Calculations on Li₂MgSnS₄ (101) (I4̄, No. 82) with r2SCAN meta-GGA (remark: may be polar) yield a surface energy σ of 0.6 J/m2.
With r2SCAN meta-GGA, we obtain for Sc6N5 (C2/m) a crystal density of 4.09 g/cm3, an energy above the lowest-energy combination of other phases of -18 meV atom⁻¹, a cohesive energy of 6.38 eV atom⁻¹ and a D(E_F) of 0.20 per eV per atom.
With r²SCAN+rVV10, we obtain for the (116) surface of Al4SnBi2Te (I-42m) a surface energy σ of 0.7 J/m2.
Calculations on Cu2ZnSiTe2Se2 (C2) with r2SCAN meta-GGA yield a net magnetization of 0.0 μB per atom.